DFT results

- the reaction cyclo[CH2CHCHCH2CHCHCHCH]* + O* → cyclo[CH2CHCHCHCHCHCHCH]* + OH* on Rh(100): rev-vdW-DF2 (remark: this method missed its lab check) activation barrier from the separately adsorbed reactants 1.09 eV
- reaction Mo(C6H6)2* + O* → Mo(cyclo[CCHCHCHCHCH])(C6H6)* + OH* on Mo(110) precovered with 9.1 O per nm², 1.75 nm² cell: optB88-vdW//rev-vdW-DF2 (remark: the same calculation in rev-vdW-DF2 missed its lab check on clean surfaces' barriers; the barrier may be far too high, as the path may not begin at the reactant's lowest pose) activation barrier from the separately adsorbed reactants 1.48 eV